Calculations on Pt(SO4)2 (platinum(IV) sulfate) [P-3, #147] with HSE06 yield a calculated band gap of 3.40 eV. With r2SCAN+rVV10, we obtain for TlBa2PbO6 [C2/m, #12] a calculated band gap of 0.00 eV. Calculations on Rb2BiSbF8 [P2_1, #4] with DD-r2SCANH with spin-orbit coupling yield a calculated band gap of 6.74 eV. Calculations on ZnWMoN4 [R3m, #160] with r2SCAN yield a calculated band gap of 1.33 eV. Calculations on Ba4In6O13 [Iba2, #45] with HSE06 yield a calculated band gap of 1.76 eV. Calculations on Cu2MgHfO4 [P2/m] with HSE06 yield a calculated band gap of 3.40 eV. Calculations on InGa2P3 [Imm2] with HSE06 yield a calculated band gap of 2.17 eV. Calculations on CsHgGaTe3 [C2/c, #15] with HSE06 yield a calculated band gap of 1.63 eV. Calculations on GaAlTiO5 [Amm2, #38] with HSE06 yield a calculated band gap of 4.79 eV. With HSE06, we obtain for TlBiSe2 [R-3m] a calculated band gap of 0.50 eV. Calculations on Zn2InPSe2 [P3m1] with DD-r2SCANH with spin-orbit coupling yield a calculated band gap of 2.04 eV. Calculations on spinel nickel germanate with r2SCAN+U+rVV10 yield a calculated band gap of 2.81 eV.